Calculated properties

| compound | space group | system | functional | remark | defect formation enthalpy ΔHf [eV] |
|---|---|---|---|---|---|
| β-Sn3N4 | P63/m | neutral O interstitial defect (O_i), 28-atom host supercell, N-rich regime | MACE-MPA-0 (machine-learned potential) | - | 0.17 |
| rutile SnO2 | P42/mnm | neutral H interstitial defect (H_i), 24-atom host supercell, Sn-rich regime | PET-OMAD-S (machine-learned potential) | - | 0.42 |
| Ti2Co3Al3 | P-4m2 | neutral vacancy on the Ti sublattice (VTi) (next to 8 Al and 4 Co), 32-site supercell, all Δμ = 0 relative to the elemental phases | DFT (PBEsol) | doubtful: it includes the strain energy of another functional's geometry | 1.44 |
| AlBNP | P3m1 | neutral vacancy on the N sublattice (VN), 36-site supercell, all Δμ = 0 relative to the elemental phases | PBE+D3 | doubtful: it includes the strain energy of another functional's geometry | 3.37 |
| Ga5AlAs6 | P3m1 | neutral vacancy on the As sublattice (VAs) (site 3 of 6), 48-site supercell, all Δμ = 0 relative to the elemental phases | DFT (PBEsol) | - | 2.87 |
| Al2TaNbO8 | Pnc2 | neutral vacancy on the Ta sublattice (VTa), 48-site supercell, all Δμ = 0 relative to the elemental phases | SevenNet-l3i5 (machine-learned potential) | - | 17.42 |
| Sc2Ga2SiO8 | C2/m | neutral Li interstitial, 39-atom cell, from the pure elements | DFT (PBEsol) | - | -0.32 |
| cristobalite-type BPO4 | I-4 | neutral O vacancy, 30-atom cell, from the pure elements | SevenNet-0+D3(BJ) (machine-learned potential) | - | 4.95 |
| Zn6S2Se3Te | P3m1 | neutral S-on-Se antisite defect (SSe) (site 1 of 3), 36-site supercell, all Δμ = 0 relative to the elemental phases | DFT (PBEsol) | - | -0.28 |
| SiGe | R3m | neutral vacancy on the Ge sublattice (VGe) (site 1 of 4), 32-atom host supercell, Ge-rich regime | DFT (PBEsol) | doubtful | 3.02 |
| Mg3ZnO4 | Pm-3m | neutral Zn-on-Mg antisite defect (ZnMg), 32-site supercell, all Δμ = 0 relative to the elemental phases | PBE+D3(BJ) | doubtful: it includes the strain energy of another functional's geometry | 3.06 |
| Al2PAs | R-3m | neutral Al-on-P antisite defect (AlP), 52-site supercell, all Δμ = 0 relative to the elemental phases | MACE-MPA-0 (machine-learned potential) | - | 1.70 |